First-principles data

When intermetallic MoPt$_3$ in Pmmn, No. 59 is calculated with r2SCAN, the CIELAB lightness L* is 85, the CIELAB a* (+ red, − green) is 0.00, the CIELAB b* is 0.00 and the chroma C* is 0.00.
We ran r2SCAN on Y3Ni7Si2 in R-3m and found that its CIELAB lightness L* is 79, its CIELAB a* (+ red, − green) is 3, its CIELAB b* is 9 and its chroma C* is 10.
We ran r2SCAN on BaMg2Al in Cmcm and found that its CIELAB lightness L* is 83, its CIELAB a* (+ red, − green) is -2, its CIELAB b* is -2 and its chroma C* is 3.
We ran r2SCAN on Pt8Cu2Sb in C2/m and found that its CIELAB lightness L* is 84, its CIELAB a* (+ red, − green) is 0.00, its CIELAB b* is 5 and its chroma C* is 5.